Calculated properties

In3PAs2 (space group I4/mmm, no. 139) by MACE-MPA-0 (machine-learned potential) => Voigt–Reuss–Hill shear modulus 28.89 GPa, Young's modulus (Voigt–Reuss–Hill average) 75.88 GPa, elastic tensor component C11 107.4 GPa, elastic tensor component C12 62.84 GPa, elastic tensor component C13 37.24 GPa, elastic tensor component C33 121.4 GPa
Ge2Bi2S5 (space group R3m, no. 160) by rVV10 => Voigt–Reuss–Hill shear modulus 14.79 GPa, Young's modulus (Voigt–Reuss–Hill average) 39.02 GPa, elastic tensor component C11 71.53 GPa, elastic tensor component C12 32.64 GPa, elastic tensor component C13 22.07 GPa, elastic tensor component C33 42.13 GPa